Calculated properties

Q: What does r2SCAN+rVV10 give for Cu2RuTe3 in Cm?
A: The formation energy from the elements is -0.19 eV per atom.

Task: estimate the r2SCAN+rVV10 result for gallium bromide (Ga3Br5) in Cmcm, orthorhombic.
Answer: formation energy from the elements -0.77 eV per atom

Task: estimate the DFT-r2SCAN result for pseudobrookite-type Ga2TiO5.
Answer: formation energy from the elements -2.51 eV per atom

Q: What does DFT-r2SCAN give for In2B3 in P21/c?
A: The formation energy from the elements is 0.06 eV per atom.

Q: What does r2SCAN+rVV10 give for dysprosium palladium antimonide (Dy2Pd3Sb4) in P4mm, tetragonal (nonmagnetic calculation)?
A: The formation energy from the elements is -0.79 eV per atom.

Task: estimate the DFT-r2SCAN result for Ba4Mo3TcO12 in Im-3m.
Answer: formation energy from the elements -2.58 eV per atom

Q: What does DFT-r2SCAN give for barium vanadium selenide (BaVSe4) in P4/nbm, tetragonal?
A: The formation energy from the elements is -1.11 eV per atom.

Q: What does DFT-r2SCAN give for barium strontium yttrium sulfide (BaSrY2S5) in Pnma, orthorhombic?
A: The formation energy from the elements is -2.44 eV per atom.

Task: estimate the DFT-r2SCAN result for barium zirconium tin oxide (BaZrSnO5) in Amm2, orthorhombic.
Answer: formation energy from the elements -2.83 eV per atom

Task: estimate the DFT-HSE06 result for bismuth protactinium plutonium oxide (BiPaPuO6) in C2/m, monoclinic.
Answer: formation energy from the elements -2.95 eV per atom

Task: estimate the r2SCAN+U result for TiGe2O6 in Pnnm, orthorhombic.
Answer: formation energy from the elements -2.37 eV per atom

Task: estimate the r2SCAN+U result for Li2GaMoO4 in P2/c.
Answer: formation energy from the elements -2.15 eV per atom

Measurements on La2S3 (phase not stated) find a formation enthalpy of -1284 kJ/mol (298 K).
Q: What does r2SCAN+rVV10 give for lanthanum(III) sulfide in P-4m2, tetragonal?
A: The formation energy from the elements is -2.47 eV per atom.

Task: estimate the DFT-PBEsol result for TiNb4Te2S6 in P63/mmc.
Answer: formation energy from the elements -1.15 eV per atom

Q: What does r2SCANh give for Cs3Ge8Bi in Imm2?
A: The formation energy from the elements is -0.12 eV per atom.

Q: What does DFT-r2SCAN give for palladium gallium oxide (PdGa2O5) in C2/m, monoclinic?
A: The formation energy from the elements is -1.46 eV per atom.

Task: estimate the r2SCAN+U+rVV10 result for bismuth cobalt gallium oxide (BiCoGaO6) in P21, monoclinic.
Answer: formation energy from the elements -1.26 eV per atom

Task: estimate the r2SCAN+rVV10 result for Ni4AlPSe4 in P-3m1, trigonal (nonmagnetic calculation).
Answer: formation energy from the elements -0.51 eV per atom

Q: What does DFT-r2SCAN give for titanium manganese hydride (Ti3Mn2H2) in I4/mmm, tetragonal?
A: The formation energy from the elements is -0.28 eV per atom.

Experiment gives Fe2TiO5 (pseudobrookite, Cmcm) a formation enthalpy of -1753.5 kJ/mol (298 K).
Q: What does r2SCAN+U give for ferric titanate in Cc, monoclinic?
A: The formation energy from the elements is -2.24 eV per atom.

Task: estimate the DFT-r2SCAN result for hafnium nitride (Hf11N12) in R-3m, rhombohedral.
Answer: formation energy from the elements -1.84 eV per atom

Task: estimate the r2SCAN+rVV10 result for LiBiPo2 in R-3m, rhombohedral.
Answer: formation energy from the elements -0.44 eV per atom

Task: estimate the DFT-r2SCAN result for the Re-Fe-Ni compound ReFeNi2 in Pmma, orthorhombic.
Answer: formation energy from the elements -0.02 eV per atom

Task: estimate the r2SCAN+rVV10 result for SnMoSe5 in P1.
Answer: formation energy from the elements -0.45 eV per atom

Q: What does DFT-r2SCAN give for strontium yttrium iron nitride (Sr3YFeN4) in P-6c2, hexagonal?
A: The formation energy from the elements is -0.72 eV per atom.

Task: estimate the r2SCAN+rVV10 result for rhodium arsenide (Rh5As2) in Cmcm, orthorhombic.
Answer: formation energy from the elements -0.42 eV per atom

Task: estimate the DFT-r2SCAN result for zinc molybdenum nitride (Zn3Mo2N4) in R-3m, rhombohedral.
Answer: formation energy from the elements -0.34 eV per atom

Q: What does DFT-r2SCAN give for strontium disulfide in I4/mcm, tetragonal?
A: The formation energy from the elements is -1.62 eV per atom.

Q: What does r2SCAN+rVV10 give for iron zirconium sulfide (Fe2ZrS7) in Pmn21, orthorhombic?
A: The formation energy from the elements is -0.85 eV per atom.

Task: estimate the DFT-r2SCAN result for Ba2Sr2Mn2TaSbO11F in I41, tetragonal.
Answer: formation energy from the elements -2.80 eV per atom

Task: estimate the DFT-r2SCAN result for Mg3HfO5 in P2/c (no spin).
Answer: formation energy from the elements -3.15 eV per atom

Q: What does DFT-r2SCAN give for tantalum silver silicide (Ta3AgSi) in C2, monoclinic?
A: The formation energy from the elements is -0.26 eV per atom.